Computed values

r²SCAN+U gives RbIn₂NpBr₆ (space group R3, #146) a spontaneous magnetization of 0.11 T.
r²SCAN predicts that La2Co12P7 (space group P-6) has a spontaneous magnetization of 0.42 T and an electron spin polarisation at ε_F of 76 %.
r²SCAN predicts that ScNbFe (space group Amm2, #38) has a spontaneous magnetization of 0.25 T and an electron spin polarisation at ε_F of 0.0 %.
r²SCAN gives MnPd₉Pt₂ (space group P4/mmm, #123) a spontaneous magnetization of 0.50 T and an electron spin polarisation at ε_F of -34 %.
r²SCAN predicts that V5MnRu2 (space group I4/mmm) has a spontaneous magnetization of 0.004 T and an electron spin polarisation at ε_F of -54 %.
r²SCAN gives rubidium gadolinium bis(molybdate) (space group P3̄m1, #164) a spontaneous magnetization of 0.34 T.
r²SCAN+U predicts that Rb₄UBr₇ (space group C2/m, #12) has a spontaneous magnetization of 0.066 T.
r²SCAN gives Ni₉InSi₂ (space group P4/mmm, #123) a spontaneous magnetization of 0.11 T and an electron spin polarisation at ε_F of -68 %.
r²SCAN gives Rb2Pu2O7 (space group Imma) a spontaneous magnetization of 0.18 T.
r²SCAN gives LaCo₂Zn (space group Pmma, #51) a spontaneous magnetization of 0.49 T and an electron spin polarisation at ε_F of 7 %.
r²SCAN gives BaCa₂F₇ (space group C2/m, #12) a spontaneous magnetization of 0.082 T.
r²SCAN predicts that CoNi₂ (space group C2/m, #12) has a spontaneous magnetization of 1.21 T and an electron spin polarisation at ε_F of -72 %.
r²SCAN+U+rVV10 gives Cs₃NaCr₂Br₉ (space group P3̄m1, #164) a spontaneous magnetization of 0.18 T.
r²SCAN predicts that Li₂CdIrF₈ (space group Cmmm, #65) has a spontaneous magnetization of 0.080 T.
r²SCAN gives Zr₉Co₇In₁₄ (space group Fm3̄m, #225) a spontaneous magnetization of 0.053 T and an electron spin polarisation at ε_F of 13 %.
r²SCAN predicts that Zr₁₁Os₄ (space group Fm3̄m, #225) has a spontaneous magnetization of 0.004 T and an electron spin polarisation at ε_F of -6 %.
r²SCAN+rVV10 predicts that NaSn₅Br₁₂ (space group C2/m, #12) has a spontaneous magnetization of 0.019 T and an electron spin polarisation at ε_F of -73 %.
r²SCAN predicts that Ba6RuAu (space group R-3) has a spontaneous magnetization of 0.031 T and an electron spin polarisation at ε_F of -4 %.
r²SCAN+rVV10 predicts that TaMo₂Te₂Se₄ (space group P3m1, #156) has a spontaneous magnetization of 0.048 T and an electron spin polarisation at ε_F of -22 %.
r²SCAN+rVV10 predicts that K₃NpTi₂Se₆ (space group C2/m, #12) has a spontaneous magnetization of 0.22 T.
r²SCAN predicts that Ti5AgSb3 (space group P63/mcm) has a spontaneous magnetization of 0.039 T and an electron spin polarisation at ε_F of -6 %.
r²SCAN gives VWCr₁₄ (space group Cmmm, #65) a spontaneous magnetization of 0.011 T and an electron spin polarisation at ε_F of -32 %.
r²SCAN+U gives BaCaCoF6 (space group P-31c) a spontaneous magnetization of 0.23 T.
r²SCAN+U+rVV10 predicts that Fr₃FeBr₅ (space group Ibam, #72) has a spontaneous magnetization of 0.13 T.